First-principles data

NiO2Rb (space group I-42d, tetragonal); r2SCAN+U; largest atomic moment: 1.80 μB; magnetisation: 0.00 T; lead of parallel spins over the best other order: -217 meV per magnetic atom
FeK4LiO8Si2 (space group Pca21, orthorhombic); r2SCAN; largest atomic moment: 3.69 μB; magnetisation: 0.00 T; lead of parallel spins over the best other order: -5 meV per magnetic atom